Calculated properties

Task: estimate the LDA on r2SCAN+rVV10 geometries result for a freestanding Hf<sub>0.5</sub>Zr<sub>0.5</sub>O<sub>2</sub> membrane with (111) faces and 10 cation layers, derived from the polar oIII polymorph (Pca2_1) (clean slab, c as the polar axis, Hf layers alternating with Zr layers) (remark: not checked against measurements).
Answer: energy of the crystal that it was cut from relative to the bulk monoclinic (P21/c) phase 43.3 meV per cation and vacuum level at the polarization's positive face minus that at its negative face -3.60 eV